Simulation summary

compound  symmetry  case  theory  ΔE_ads of undissociated N2 at the RPBE level [eV]
(11-21) hexagonal HfOsP surface  P-62m  -  RPBE  -0.36
(110) cubic SrPtP surface  P213  -  RPBE  -0.14
(010) orthorhombic LaNiGa2 surface  Cmcm  -  RPBE  -0.60
ThRu2As2  I4/mmm  (001) surface  RPBE  -0.50
(001) tetragonal LuRu2P2 surface  I4/mmm  -  RPBE  -0.45
(101) NP-LaPdSn surface  -  -  RPBE  -0.19
(100) cubic Y3SnC surface  Pm-3m  -  RPBE  -2.43
(001) monoclinic LaNiAl surface  C2/m  -  RPBE  -0.59
(31-1) monoclinic W4TcP5 surface  C2  -  RPBE  -0.65
ZrPdP  Pnma  (210) surface  RPBE  -0.33
(101) orthorhombic NdNiAl surface  Pnma  -  RPBE  -0.69
(110) orthorhombic SmCoSi2 surface  Cmcm  -  RPBE  -0.41